Calculated properties

BLYP predicts that BaIn2Ir4Sn4(1 0 0) (space group I-42m) (10.6-Å-thick slab) has a workfunction of 3.9 eV.

DFT (r2SCAN) gives HfPd2Cu(1 0 0) (space group Pmmn) (9.1-Å-thick slab) a workfunction of 4.5 eV.

HSEsol predicts that a (010) film of CrRh2 (about 14 Å thick ({10-10} on the underlying hexagonal axes), with Ir for the outermost Rh) has a workfunction of 5.7 eV.

DFT (r2SCAN) gives CaMg2Ir(1 1 0) (space group Cmcm) (11.7-Å-thick slab) a workfunction of 3.5 eV.

hybrid DFT (HSE06) predicts that Ru2CoNi2Al5(1 1 0) (space group P4/mmm) (8.3-Å-thick slab) (remark: doubtful) has a workfunction of 4.9 eV.

hybrid DFT (HSE06) gives Co3Ag(11-20) (space group P-6m2) (6.4-Å-thick slab) a workfunction of 4.1 eV.

MGGAC predicts that BaGa4(1 0 0) (space group I4/mmm) (13.6-Å-thick slab) has a workfunction of 3.6 eV.

vdW-DF3-opt1 predicts that Sr2PdCuAs4(1 1 0) (space group Amm2) (7.9-Å-thick slab) has a workfunction of 3.9 eV.

DFT (r2SCAN) predicts that NbRh(0 1 0) (space group P2_1/m) (11.4-Å-thick slab) has a workfunction of 4.5 eV.

hybrid DFT (HSE06) predicts that the (110) surface of Ag2CuAl (space group P4mm) (4.3 Å film) has a workfunction of 4.4 eV.

vdW-DF3-opt1 gives a (110) film of Sr2MgZn (about 14 Å thick (on the ordered crystal's own axes)) a workfunction of 2.9 eV.

r2SCAN+rVV10 predicts that NbPtSi(0 0 1) (space group Pnma) (3.7-Å-thick slab) has a workfunction of 4.3 eV.

mBEEF gives Ti5WRu4(1 0 1) (space group P4/mmm) (9.0-Å-thick slab) a workfunction of 3.6 eV.

DFT (r2SCAN) predicts that the (010) surface of FrHPo (space group Amm2) (9.4 Å film) (remark: doubtful) has a workfunction of 3.2 eV.

DFT (PBEsol) predicts that a (100)-oriented slab of YbAu2Si2 (≈11-Å-thick layer) has a workfunction of 4.4 eV.

WC predicts that a (11-20)-oriented slab of Sc2SnN (thickness: approx. 10 Å, indexing: ordered cell, substitution: Al for outermost Sc) has a workfunction of 4.2 eV.

DFT (r2SCAN) predicts that Ti3Cu2Ga(1 1 0) (space group P4/mmm) (7.9-Å-thick slab) has a workfunction of 4.0 eV.

hybrid DFT (HSE06) predicts that a (10-10)-oriented slab of VIrGa (film thickness ~12 Å, plane indexed on the ordered lattice) has a workfunction of 4.5 eV.

DFT (PBEsol) predicts that YbNi4P2(0 0 1) (space group P4_2/mnm) (8.8-Å-thick slab) has a workfunction of 4.2 eV.

hybrid DFT (HSE06) gives the (010) surface of Ca3Ni2Ga3 (space group C2/m) (8.2 Å film) a workfunction of 2.6 eV.

vdW-DF-cx predicts that Y3Rh2Sn(1 0 1) (space group P4/mmm) (9.7-Å-thick slab) has a workfunction of 3.5 eV.

optB88-vdW gives Pd8Al2Sb(1 0 0) (space group C2/m) (19.8-Å-thick slab) a workfunction of 4.6 eV.

DFT (r2SCAN) gives ScNi2P2(1 0 0) (space group I4/mmm) (3.7-Å-thick slab) a workfunction of 4.2 eV.

DFT-LDA predicts that a free-standing 2D crystal of ZrSnSe4 (space group Imm2) (2-layer) (remark: doubtful) has a workfunction of 5.5 eV.